Simulation summary

Ti3CTe3 (P21/m) by r²SCAN → average Bader charge of Ti 1.50 e, average Bader charge of C -2.14 e, average Bader charge of Te -0.79 e
neptunium tantalum oxide NpTaO5 (C2/c) by r²SCAN → absolute local spin moment on Np including SOC 1.56 Bohr magnetons
AgScCr2O8 (I-4m2) by r2SCAN shifted to the HSE06 gap → n(E ⊥ c) at 589 nm 2.79, refractive index n_c at 589 nm 2.87
Ti-Ag-Sn compound Ti6AgSn (P-6m2) by r²SCAN → occupation n_3d per Ti atom 3.0, Ti 3d-band center vs. E_F (occupied states) -1.26 eV, occupation n_4d per Ag atom 9.7, Ag 4d-band center vs. E_F (occupied states) -5.27 eV, occupation n_5s per Sn atom 1.4, Sn 5s-band center vs. E_F (occupied states) -8.31 eV
Zr-Rh-Pt compound Zr6Rh5Pt (Immm) by r²SCAN → small-sphere absorption in water over the 400–700 nm range 19 μm²/μm³, small-sphere absorption in water over the 700–1350 nm range 5.1 μm²/μm³
titanium niobium sulfide TiNb3S6 (P6322) by HSE → maximum absolute local magnetic moment on Ti (atomic-sphere integration) 0.81 Bohr magnetons
Y-Mg-Zn compound Y2MgZn (P4/mmm) by r²SCAN → occupation n_4d per Y atom 2.5, Y 4d-band center vs. E_F (occupied states) -1.38 eV, occupation n_3d per Zn atom 9.9, Zn 3d-band center vs. E_F (occupied states) -7.14 eV
strontium calcium hafnium oxide Sr3CaHf4O12 (Pm) by r²SCAN → mean Sr Bader volume 16.0 Å^3, mean Ca Bader volume 12.4 Å^3, mean Hf Bader volume 9.8 Å^3, mean O Bader volume 14.1 Å^3